GdZnSbO (space group P4/nmm) was studied in DFT-r2SCAN, where its ΔEf equals -1.8 eV per atom.
Within r2SCAN+rVV10 with HSE06 band edges, a film of tetragonal AgGaS₂ (101) on wurtz-kesterite Ag₂ZnSiS₄ (010) is found to have a valence band offset ΔEv (positive if lower in Ag₂ZnSiS₄) of 0.374 eV and a conduction band offset ΔEc (positive if lower in Ag₂ZnSiS₄) of -0.335 eV.
Within r2SCAN+rVV10 with HSE06 band edges, a film of trigonal Ge₂Sb₂Te₅ (0001) on rhombohedral Sb₂Te₃ (0001), coincidence cell 2 is found to have a valence band offset ΔEv (positive if lower in Sb₂Te₃) of 0.104 eV and a conduction band offset ΔEc (positive if lower in Sb₂Te₃) of 0.225 eV.
the D03 LaMg₃ (100)/SnSe (010) [Cmcm] interface was studied in r2SCAN+rVV10 (remark: this method failed a lab check: work of separation), where its W_sep equals 1.24 J m-2.